With r2SCAN+SOC, we obtain for Ga<sub>Si</sub> (3-fold site) in Yb<sub>3</sub>Si<sub>5</sub> (P31m, No. 157) (1/15 substitution) a DOS within ~0.4 eV of E<sub>F</sub> of 3.624 states/eV per atom.
Calculations on a (010)-oriented Rb<sub>2</sub>Se<sub>5</sub> surface (C2/m, No. 12) (8.5 Å slab) with MGGAC yield an E<sub>vac</sub> − E<sub>CBM</sub> of 2.89 eV.
With r2SCAN+SOC, we obtain for a (110)-oriented Al<sub>2</sub>La<sub>3</sub>Mg surface (P4/mmm, No. 123) (7.9 Å slab) a WF of 3.15 eV.
With WC, we obtain for NbVO<sub>4</sub> (I4<sub>1</sub>/a, No. 88) a largest on-site spin moment of 1.749 μB.
With DFT (r2SCAN), we obtain for a (001)-oriented B27 iron monoboride surface (5.9 Å slab) (remark: doubtful) a WF of 4.67 eV. Experimentally, FeB (Pnma) has a work function of 3.6 eV.
Calculations on a (100)-oriented TlHBr<sub>2</sub> surface (I4/mcm, No. 140) (11.0 Å slab) with hybrid DFT (HSE06) yield a theoretical electronic band gap of 3.62 eV.
Calculations on Cl<sub>O</sub> in RhMgSr<sub>2</sub>O<sub>6</sub> (R-3, No. 148) (1/18 substitution) with DFT-PBEsol (remark: not the ground state; doubtful: the cells may be in different spin or electronic states, so their differences needn't come from the stated change) yield a substitution energy of 0.59 eV.
With DFT-PBEsol, we obtain for a (11-20)-oriented RhCaSb<sub>2</sub> surface (R3m, No. 160) (8.5 Å slab) a WF of 3.90 eV.
With SevenNet-l3i5 (machine-learned potential), we obtain for ordered Hf<sub>1.5</sub>Ti<sub>0.5</sub>Ni<sub>2</sub>GaBi (C2, No. 5) a bulk modulus of 122 GPa.
Calculations on a (110)-oriented Al<sub>3</sub>AgY<sub>4</sub> surface (P4/mmm, No. 123) (10.0 Å slab) with r2SCAN+SOC (remark: doubtful: it includes the strain energy of another functional's geometry) yield a surface energy of 1.13 J/m².
Calculations on AuSnBi (F-43m) with hybrid DFT (HSE06) yield an average band velocity magnitude at E<sub>F</sub> of 7.935 10⁵ m/s.
With optB88-vdW, we obtain for a slab model of the (100) surface of GaPt<sub>2</sub>Sc<sub>2</sub> (film thickness ~8 Å, plane indexed on the ordered lattice, Sn replacing the outermost Ga atoms) a WF of 4.48 eV.
With DFT (r2SCAN), we obtain for a neutral As-on-Si antisite in Nb5SiAs2 (C2/c) (32-atom cell) a DOS within ~0.4 eV of E<sub>F</sub> of 0.522 states/eV per atom.
Calculations on Ru<sub>3</sub>TaGe<sub>2</sub> (P4/mmm, No. 123) with DFT-PBEsol yield a c<sub>33</sub> of 373.3 GPa, a c<sub>44</sub> of 74.94 GPa, a Poisson's ratio (Hill) of 0.345, a polycrystalline longitudinal sound velocity of 5.468 km s⁻¹, a transverse acoustic velocity v<sub>T</sub> in polycrystalline form of 2.657 km s⁻¹ and a Debye temperature from elastic constants of 367.8 K.
With DFT (r2SCAN), we obtain for a (010) film of Mg2ZnSi (about 8 Å thick (on the ordered crystal's own axes)) a WF of 4.09 eV.
Calculations on a (11-20)-oriented NiFe<sub>2</sub>Mn surface (R-3m, No. 166) (4.9 Å slab) with DFT (r2SCAN) yield a DOS within ~0.2 eV of E<sub>F</sub> of 0.835 states/eV per atom, a degree of spin polarisation around E<sub>F</sub> of -51.09 % and a largest on-site spin moment of 4.129 μB.
Calculations on a (110)-oriented RbClF surface (I4/mmm, No. 139) (8.4 Å slab) with DFT (r2SCAN) yield a surface energy of 0.14 J/m².
With DFT (r2SCAN), we obtain for Pd substituting for Ga in alpha-Ga2O3 (R-3c) (1 in 16) a theoretical HOMO-LUMO energy gap ΔE<sub>HL</sub> of 0.850 eV.
With r2SCAN+rVV10, we obtain for a neutral Ca-on-Zn antisite (site 2 of 2) in Ca2Zn2Bi3 (P-1) (28-atom cell) (remark: doubtful: the average over energy may be far from the value at the Fermi level itself, and can even change the other way) a DOS within ~0.4 eV of E<sub>F</sub> of 0.090 states/eV per atom.
With DFT (r2SCAN), we obtain for the (100) facet of zirconium disilicide (ZrSi<sub>2</sub>) (Cmcm, No. 63) (5.5 Å slab) a WF of 4.44 eV. Experimentally, ZrSi2 (Cmcm) has a work function of 3.95 eV.
Calculations on In<sub>Pb</sub> in Sn<sub>2</sub>PbS<sub>3</sub> (P-3m1, No. 164) (1/4 substitution) with mBEEF (remark: doubtful: it includes the strain energy of another functional's geometry) yield a substitution energy of 0.39 eV.
Calculations on a (010)-oriented Ga<sub>2</sub>AgSc<sub>2</sub> surface (C2/m, No. 12) (4.2 Å slab) with DFT-PBEsol yield a DOS within ~0.2 eV of E<sub>F</sub> of 1.162 states/eV per atom.
With PBEsol+SOC, we obtain for a (010)-oriented Ru<sub>2</sub>GdB<sub>2</sub> surface (Fddd, No. 70) (8.9 Å slab) a magnetic moment per atom of 1.39 μB per atom.
With r2SCAN+D3(BJ), we obtain for a freestanding sheet of BiInS (C2/m, No. 12) (2 layers thick) a m<sub>e</sub>* of 0.19 m_0.